Crystal; Case; Method; Remark; Result
α-quartz SiO2; C_Si-H_i complex, charge -1, C1 symmetry, local vibrational mode: the 2nd highest of 6, a bend or wag of H across its bond to C; RPBE at r2SCAN's lattice; -; harmonic wavenumber 1466 cm-1
adsorbate-free Si(001)-(2x1); "band of the wag of SiH2 bonded to C and Ge (mixed with the rock of CH3 bonded to Si; one mode per cell) at the reacting site after the step SiH3CH3(g) → SiH2CH3* + H* (at neighbouring atoms of two dimers in one row (bare Si and bare Ge)), 2.4 nm² cell"; r2SCAN+rVV10; the product may have lower forms; "harmonic wavenumber 668 cm-1; harmonic wavenumber with D in place of H 492 cm-1"